Calculated properties

compound  symmetry  case  theory  E_f(defect) at EF = (EV + EC)/2 for the most favorable chemical potentials [eV]
Cu₂CdGeTe₃Se  Cm  point defect Ta_Cu  the study of a defect (r2SCAN+rVV10, against HSE06's band edges)  3.77